Computed values

Crystal & Symmetry & System & Functional & Remark & Result \\
\hline
attack of HF2⁻, accompanied by NH4⁺, that cleaves the Ti–O bond of Ti(OH)3-OTi(OH)3 (a molecular model of TiO2) in water & - & pathway with the new ligand coordinating to the metal first, 3 additional explicit waters, preformed etchant complex at 1 mol/L & LC-ωPBE-D3(BJ)/SMD//B3LYP-D4 & this method missed its lab check; the metal has fewer neighbors than in many solids, so may react far more easily than its film; the metal may hold too few waters; ωB97M-V's barriers on metals are below measured ones; forms with a further bridge, which can be much lower, were left out & activation free energy at 25 °C (largest rise from the reactants or any earlier minimum) 54.4 kJ/mol; decadic logarithm of the Eyring–Polanyi rate per bond in s⁻¹ at 25 °C with the pre-formed etchant complex at 1 mol dm⁻³ 3.3 \\
bulk solid phase of ZrF4 & C2/c & etch reaction ZrF4(s) + NH3(g) → ZrF3(NH2)(g) + HF(g) & rev-vdW-DF2//r²SCAN+rVV10 & only r2SCAN+rVV10 has a lab check's verdict & net reaction energy per atom removed 3.11 eV \\
lone Ag adatom on pristine Si(100) (asymmetric dimers, p(2×2) periodicity) & - & without surface reaction & rev-vdW-DF2 & the same calculation in r2SCAN+rVV10 missed its lab check; may include a change of the surface itself & energy released on adsorbing a free atom from vacuum (positive if exothermic) 2.39 eV \\
clean Mo(110) & - & ordered monolayer of the phosphonic acid C12H27O3P (R-PO(OH)2 → RPO3* + H2, R = dodecyl), grafting density 4.09 molecules/nm², 2 per simulation cell & rev-vdW-DF2 & - & tail gauche bond count 0 per cell; mean count of surface attachment bonds 4 per molecule; average length of the bonds between the molecule's oxygen and surface molybdenum 2.18 Å \\
the reaction C2H4* → 2 CH2* on Si-terminated tetragonal WSi2(112) & - & - & rev-vdW-DF2 & - & d(C–C) at the saddle point for the bond being cleaved 2.15 Å; transition-state imaginary-mode wavenumber with immobile slab atoms, sign dropped 156 cm^-1; Q_ads^TS (Bader, net) -1.47 e; ZPE correction to Ea,fwd -0.09 eV \\
H at the coherent twin boundary of a Σ3 (111)[1-10] symmetric tilt bicrystal of fcc Rh & - & interstitial solute, areal density 5.33 nm⁻² & r²SCAN + Landauer transport & this method missed its lab check on pure metals' clean boundaries; the solute hardly binds there; the solute's site lies off the boundary plane; may not be converged & impurity-induced excess boundary resistance (resistance × area) 0.0241 fΩ m²; resistance-area product 0.0977 fΩ m²; average electron reflection coefficient 17.8 %; area-normalised Landauer conductance, G/A 1.821 ×10¹⁵ S/m² \\
the aqueous cleavage of the Si-O bond of Si(OH)3-OB(OH)2 (a cluster model of borosilicate glass) by HF2⁻ & - & 3 further explicit waters, etchant at 1 mol/L, associative path & r²SCAN-D4/SMD//B3LYP-D4 & this method missed its lab check & G(product complex) − G(separated reactants) at 25 °C -20.7 kJ/mol \\
indium phosphide InP & - & erbium replacing indium, 1e20 neutral defects per cm³ at 300 K, in the relaxation time approximation & r²SCAN + T-matrix and Boltzmann transport & this method missed its lab check & frequency below which phonons contribute 50% of κL 1.2 THz; Λph at 50% cumulative κph 200 nm \\
α-quartz SiO2 & P3221 & Ag on Si's site, in its lowest form at each charge & DFT-HSE06 & the supercell may bias an open shell's anisotropy; depends on the cell's size; not checked against measurements & defect level E(-1/-2) − Ev, hydrostatic strain with ΔV/V₀ = -1.5% 4.557 eV; defect level E(-1/-2) − Ev, hydrostatic strain with ΔV/V₀ = +1.5% 4.591 eV; thermodynamic transition level ε(-1/-2) relative to the valence band maximum under -2% biaxial strain in the (001) plane 4.629 eV; thermodynamic transition level ε(-1/-2) relative to the valence band maximum under +2% biaxial strain in the (001) plane 4.443 eV; CTL (-1/-2) from the valence band edge at -1% strain, [100] uniaxial loading, most favourable orientation 4.585 eV; CTL (-1/-2) from the valence band edge at +1% strain, [100] uniaxial loading, most favourable orientation 4.547 eV \\
bare TiN(100) surface & - & reaction MoO2Cl2 → MoO2Cl* + Cl* at a full inhibitor layer of ethanethiol (bound by EtSH → C2H5S* + ½ H2; 5.0 per nm²), less one molecule per cell,, cell footprint 1.78 nm² & r²SCAN+rVV10 & not checked against measurements; from a constrained structure, not a true saddle; its electronic state is in doubt; the inhibitors move aside, over an unknown barrier & activation barrier from the adsorbed state 0.80 eV \\
calcium silicide CaSi2 & R-3m, rhombohedral & V_CaV_Si & RPBE & the same calculation in r2SCAN missed its lab check on diffusion in compounds; a lower path may exist & c-axis migration barrier 2.69 eV; Q∥c (formation plus migration), stoichiometric crystal at 300 °C 4.49 eV \\
amorphous Si3N4 with 4.3 NH2 and 4.3 NH per nm² & - & reaction Mo(CO)6 → MoC6O6(NH2)* (in which the surface's Si-N bond parts, with what it took from the surface in brackets) at a full inhibitor layer of 1,2,4-triazole (bound by triazole + NH2* → C2H2N3* + NH3; 3.4 per nm²), less one molecule per cell,, 1.16 nm² cell, gas at 10 Pa & transition-state theory on r²SCAN+rVV10 & not checked against measurements; its edge-sharing tetrahedra may be unusually reactive; one patch of a glass that a learned potential made; the slab has a lower form; with estimated vibrations & log10 of the net rate per site in s⁻¹ at 150 °C, ignoring competing reactions -16.9; log10 of the net rate per site in s⁻¹ at 250 °C, ignoring competing reactions -13.8; log10 of the net rate per site in s⁻¹ at 350 °C, ignoring competing reactions -11.6 \\